Calculated properties

C$_2$GaV in P3m1, #156, substitutional Hg impurity at the Ga site (Hg$_{Ga}$) (4-fold site), 1/8 substitution by r2SCAN -> substitution energy 2.71 eV
ordered Si$_{2.5}$Ge$_{0.5}$N$_4$ in Cc, #9, substitutional O impurity at the N site (O$_{N}$) (site 8 of 8), 1/16 substitution by MACE-MPA-0 (machine-learned potential) -> substitution energy -1.64 eV